Calculated properties

MACE-MPA-0 (machine-learned potential) predicts that NiPdZn2As2 [P-4m2] (remark: doubtful: the cell and its end members may not have kept one structure) has an energy of mixing ΔE_mix (reference states: NiZnAs and PdZnAs, both in space group F-43m) of -10.53 meV atom⁻¹.